Simulation summary

A neutral vacant bismuth site in a sheet of ZnBi₂F₁₂ (30-atom cell) was studied in BEEF-vdW, where its total spin magnetic moment of the cell equals 1 μ_B and its largest local magnetic moment (spin contribution) equals 0.543 μ_B.